At the r²SCAN level, CrMnPt6 intermetallic [P4/mmm] (under biaxial strain of +2% in the (110) plane) shows a volume of 15.3 Å³ per atom.